Crystal & Space group & System & Method & Formation energy [eV] \\
\hline
ScNbB2 & Pmn21 & neutral Nb vacancy, 32-atom supercell, elemental reference states & PET-MAD-S 1.6 (machine-learned potential) & 4.6 \\